Computed values

We ran r²SCAN-D4/SMD//B3LYP-D4 on the aqueous oxidation of the Si-Si bond of SiH2-SiH2 in the ring SiH2(SiH2)3 (a cluster model of amorphous silicon) by peracetic acid (stepwise oxidative pathway, 1 M etchant, 3 added explicit waters) (remark: this method missed its lab check) and found that its G(reactant complex) − G(separated reactants) at 25 °C is 28.7 kJ/mol, its free energy of the intermediate before bond cleavage with respect to the isolated reactants at 25 °C is 65.1 kJ/mol, its relative Gibbs energy of TS2 at 25 °C (forming Si–O, breaking Si–Si and O–O, 2 H transfers, separated reactants = 0) is 55.2 kJ/mol and its ΔGPC relative to isolated reactants (T = 25 °C) is -491.5 kJ/mol.